DFT results

Pca2_1 HfO2 (101) slab in vacuum (8 cation layers), c as the polar axis, biaxial strain of +1.5%, no adsorbates; r²SCAN+rVV10 (remark: not checked against measurements); in-plane stress along the cell's 5.09 Å edge (of the equally strained bulk crystal, positive if tensile): 6.54 GPa; in-plane stress perpendicular to the cell's 5.09 Å edge (of the equally strained bulk crystal, positive if tensile): 5.15 GPa; in-plane shear stress magnitude along the cell's 5.09 Å edge (of the equally strained bulk crystal): 0.05 GPa